DFT-HSE06 run on tetragonal Ti5In4Ge (P4/mmm, tetragonal) (remark: doubtful: it includes the strain energy of another functional's geometry) finished: formation enthalpy = -0.28 eV atom⁻¹
r2SCAN+SOC run on tetragonal PdInSn4 (P4/mmm, tetragonal) finished: formation enthalpy = -0.07 eV atom⁻¹
DFT-PBEsol run on rhombohedral Al2CO (R-3m, rhombohedral) finished: formation enthalpy = -1.32 eV atom⁻¹
DFT-PBEsol run on triclinic ZnCd4S4Se (P1, triclinic) finished: formation enthalpy = -0.65 eV atom⁻¹
PET-OMAD-S (machine-learned potential) run on orthorhombic Ag2ZnGeSe3Te (Ama2, orthorhombic) finished: formation enthalpy = -0.18 eV atom⁻¹
PET-OMat-S+D3(BJ) (machine-learned potential) run on YSeCl (Pmmn) finished: formation enthalpy = -2.22 eV atom⁻¹
DFT-r2SCAN run on AlGaNAs (Pmm2) finished: formation enthalpy = -0.49 eV atom⁻¹
DFT-HSE06 run on tetragonal Sb2InSn (P4/mmm, tetragonal) finished: formation enthalpy = 0.02 eV atom⁻¹